near-interface Si dangling bond (back bonds: 2 Si, 1 O) in a HfO₂/SiO₂/Si(001) stack, 0.5 Å into the Si from interface 4, the lower (001) face of Si against SiO2, total charge +1, reaction: Si-H → bare Si + H in a nearby bond
functional: r2SCAN
remark: one path at one site in one model; the same calculation in HSE06 missed its lab check
energy of the transition state relative to the neutral passivated site alone and a hole at the valence edge of Si: 2.63 eV
energy of the final state relative to the neutral passivated site alone and a hole at the valence edge of Si: 1.76 eV

Si dangling bond (backed by two Si and one O) near the interface of SiO2 on Si(001) (model 3), 0.7 Å into the Si from interface 2, total charge +1, reaction: Si-H → bare Si + H in a nearby bond
functional: HISS
remark: one path at one site in one model; the same calculation in HSE06 missed its lab check
energy of the transition state relative to the neutral passivated site alone and a hole at the valence edge of Si: 2.36 eV
energy of the final state relative to the neutral passivated site alone and a hole at the valence edge of Si: 1.50 eV

Si dangling bond with three Si back-bonds in the near-interface region of Si(001) covered by Si₂N₂O, 1.0 Å into the Si from interface 2, total charge +1, reaction: Si-H → bare Si + H in a nearby bond
functional: HSE06
remark: one path at one site in one model; this method missed its lab check
energy of the transition state relative to the neutral passivated site alone and a hole at the valence edge of Si: 2.07 eV